DFT results

* slab model of the orthorhombic Pca21 Hf₀.₅Zr₀.₅O₂ (010) surface (free-standing, 6 cation layers), polar along c, Hf and Zr ordered in alternate layers, after adsorption of 1 H₂O on each face of the 27 Å² cell: r²SCAN+rVV10 (remark: not checked against measurements) cation layer 1–2 spacing change vs. bulk (layer 1 at surface, avg. of both sides) -1.7 %, cation layer 2–3 spacing change vs. bulk (layer 1 at surface, avg. of both sides) 0.1 %, cation layer 3–4 spacing change vs. bulk (layer 1 at surface, avg. of both sides) -0.7 %